DFT results

We ran r2SCAN on InGaZnO4 in the R3m structure with 11.1% Ce occupancy of the Zn positions (dopant density 1.4×10²¹ cm⁻³) (crystal with Ga and Zn in separate layers, periodic array of neutral dopants, at the undoped r2SCAN lattice, site symmetry m) (remark: not checked against measurements; the cell's shape limits the site symmetry) and found that its mean bond distance between the cerium atom and its first neighbours is 2.213 Å, its smallest interatomic separation between Ce and its nearest neighbors (NN) is 2.173 Å, its longest Ce nearest-neighbor bond length is 2.228 Å, its off-centre displacement of cerium is 0.09 Å and its average bond length of the replaced host atom before doping is 1.987 Å.